CsRbTl₂F₄ [P2/m, no. 10]
functional: r²SCAN
CBM effective mass: 0.49 m_0